Calculated properties

1. fluorinated (-111) facet of m-HfO2 carrying 18.3 F per square nanometre, reaction Hf* + 4 F* + CO(g) → Hf vacancy + HfF4(CO)(g) at a top Hf atom (originally bonded to 6 F; already out on the surface, 6.3 Å from its lattice site), reconstructed surface, 1.31 nm² cell: HSE06-D3(BJ)//r2SCAN+rVV10 (remark: not checked against measurements; the surface has many rebuilt forms, and lower ones may exist; the surface is metastable, as it has a lower form) net reaction energy per atom removed 2.15 eV